| compound | symmetry | theory | lowest optical phonon at the zone centre (negative if imaginary) [cm⁻¹] | mean electronic relative permittivity | long-wavelength refractive index (mean over directions) |
|---|---|---|---|---|---|
| Ba2CdB2O6 | C2/m | r²SCAN+D3(BJ)-ATM | 84.86 | 3.378 | 1.838 |